{"compound": "amorphous Ga-Zn oxide (Ga:Zn = 5:1)", "system": "O atom (bonded to 3 Ga and 1 Zn; to 2 Ga and 1 Zn without the defect; 3.37 Å from the defect) at interstitial H (charge +1; as a hydroxyl; nearest metals Ga at 2.3 Å, Ga at 2.8 Å, Ga at 2.9 Å, Zn at 2.9 Å and Ga at 3.1 Å)", "method": "DFT (r2SCAN)", "remark": "such values missed their lab check; a learned potential made the glass", "nuclear quadrupole coupling constant C_Q of ¹⁷O [MHz]": -3.06, "quadrupolar asymmetry parameter ηQ": 0.56}
{"compound": "amorphous indium gallium oxide with an atomic In:Ga ratio of 1:5", "system": "O atom (bonded to 3 Ga; 3.09 Å from the defect) at interstitial H (charge +1; as a hydroxyl; nearest metals Ga at 2.4 Å, Ga at 2.5 Å, Ga at 2.6 Å, Ga at 2.8 Å and Ga at 3.1 Å)", "method": "DFT (r2SCAN)", "remark": "such values missed their lab check; a learned potential made the glass; includes a lasting rearrangement of the glass", "nuclear quadrupole coupling constant C_Q of ¹⁷O [MHz]": 7.22, "quadrupolar asymmetry parameter ηQ": 0.24}
{"compound": "amorphous indium zinc oxide with an atomic In:Zn ratio of 2:1", "system": "O atom (bonded to 1 In and 3 Zn; to 2 In and 3 Zn without the defect; 2.81 Å from the defect) at an O vacancy (charge +2; the missing O was bonded to 1 In and 3 Zn; nearest metals Zn at 1.8 Å, Zn at 2.0 Å, In at 2.7 Å, Zn at 2.7 Å and In at 3.3 Å)", "method": "DFT (r2SCAN)", "remark": "such values missed their lab check; a learned potential made the glass", "nuclear quadrupole coupling constant C_Q of ¹⁷O [MHz]": 2.29, "quadrupolar asymmetry parameter ηQ": 0.85}
{"compound": "a-In–Ga–Zn–O with cation ratio In:Ga:Zn = 2:3:1", "system": "O atom (bonded to 2 In and 2 Ga at 1.87 to 2.59 Å), defect-free quenched configuration #3", "method": "DFT (r2SCAN)", "remark": "such values missed their lab check; a learned potential made the glass", "nuclear quadrupole coupling constant C_Q of ¹⁷O [MHz]": 3.86, "quadrupolar asymmetry parameter ηQ": 0.67}
{"compound": "amorphous In-Zn oxide (In:Zn = 1:2)", "system": "O atom (bonded to 3 In and 1 Zn; 2.76 Å from the defect) at interstitial H (charge +1; as a hydroxyl; nearest metals Zn at 2.2 Å, Zn at 2.5 Å, In at 2.6 Å, In at 2.6 Å and In at 2.8 Å)", "method": "LAK on r2SCAN geometries", "remark": "such values missed their lab check; a learned potential made the glass", "nuclear quadrupole coupling constant C_Q of ¹⁷O [MHz]": 0.97}
{"compound": "amorphous gallium zinc oxide with an atomic Ga:Zn ratio of 2:1", "system": "O atom (bonded to 2 Ga and 1 Zn; 3.90 Å from the defect) at interstitial H (charge -1; as a hydroxyl; nearest metals Ga at 2.4 Å, Zn at 2.6 Å, Zn at 2.7 Å, Zn at 3.1 Å and Ga at 3.2 Å)", "method": "DFT (r2SCAN)", "remark": "such values missed their lab check; a learned potential made the glass; metals trap two of the electrons; the sign means little, as η is near 1", "nuclear quadrupole coupling constant C_Q of ¹⁷O [MHz]": 5.36, "quadrupolar asymmetry parameter ηQ": 0.92}
{"compound": "a-In–Ga–Zn–O with cation ratio In:Ga:Zn = 3:1:1", "system": "O atom (bonded to 2 In and 1 Ga; 2.93 Å from the defect) at interstitial H (charge -1; as H on metal; nearest metals Zn at 1.6 Å, Ga at 1.8 Å, In at 3.1 Å, In at 3.3 Å and In at 3.3 Å)", "method": "LAK on r2SCAN geometries", "remark": "such values missed their lab check; a learned potential made the glass; usually not the lowest form at this charge", "nuclear quadrupole coupling constant C_Q of ¹⁷O [MHz]": 5.12}
{"compound": "amorphous In-Zn oxide (In:Zn = 5:1)", "system": "O atom (bonded to 3 In and 2 Zn; to 3 In and 1 Zn without the defect; 3.99 Å from the defect) at an O vacancy holding one H (charge +1; as H on metal; the missing O was bonded to 2 In and 1 Zn; nearest metals Zn at 1.9 Å, In at 2.2 Å, In at 2.6 Å, Zn at 2.7 Å and In at 3.3 Å)", "method": "LAK on r2SCAN geometries", "remark": "such values missed their lab check; a learned potential made the glass; includes a lasting rearrangement of the glass", "nuclear quadrupole coupling constant C_Q of ¹⁷O [MHz]": -0.74}
{"compound": "amorphous gallium zinc oxide with an atomic Ga:Zn ratio of 1:1", "system": "O atom (bonded to 2 Ga and 2 Zn at 1.85 to 2.25 Å), defect-free quenched configuration #4", "method": "DFT (r2SCAN)", "remark": "such values missed their lab check; a learned potential made the glass", "nuclear quadrupole coupling constant C_Q of ¹⁷O [MHz]": -3.46, "quadrupolar asymmetry parameter ηQ": 0.87}
{"compound": "amorphous InGaZnO4 (cooled at 3 K/ps)", "system": "O atom (bonded to 1 In, 1 Ga and 1 Zn; 2.87 Å from the defect) at an O vacancy holding one H (charge -1; as H on metal; the missing O was bonded to 2 In and 1 Zn; nearest metals In at 1.8 Å, In at 1.9 Å, Zn at 2.2 Å, Ga at 3.3 Å and Zn at 3.5 Å)", "method": "LAK on r2SCAN geometries", "remark": "such values missed their lab check; a learned potential made the glass; it may ionize in a larger cell; metals trap two of the electrons, and in HSE06 such forms are almost never as stable as charge +1", "nuclear quadrupole coupling constant C_Q of ¹⁷O [MHz]": 4.63}
{"compound": "amorphous gallium zinc oxide with an atomic Ga:Zn ratio of 1:2", "system": "O atom (bonded to 4 Zn; 3.39 Å from the defect) at an O vacancy holding one H (charge -1; as H on metal; the missing O was bonded to 4 Zn; nearest metals Zn at 1.7 Å, Zn at 2.0 Å, Zn at 2.3 Å, Zn at 2.7 Å and Zn at 3.3 Å)", "method": "HSE06 on r2SCAN geometries", "remark": "such values missed their lab check; a learned potential made the glass; it may ionize in a larger cell; metals trap two of the electrons, and in HSE06 such forms are almost never as stable as charge +1; includes a lasting rearrangement of the glass", "nuclear quadrupole coupling constant C_Q of ¹⁷O [MHz]": -2.69}
{"compound": "amorphous indium zinc oxide with an atomic In:Zn ratio of 1:5", "system": "O atom (bonded to 4 Zn; 2.93 Å from the defect) at an O vacancy (charge 0; the missing O was bonded to 4 Zn; nearest metals Zn at 1.6 Å, Zn at 1.7 Å, Zn at 1.8 Å, Zn at 2.5 Å and In at 3.0 Å)", "method": "HSE06 on r2SCAN geometries", "remark": "such values missed their lab check; a learned potential made the glass; it may ionize in a larger cell", "nuclear quadrupole coupling constant C_Q of ¹⁷O [MHz]": 1.18}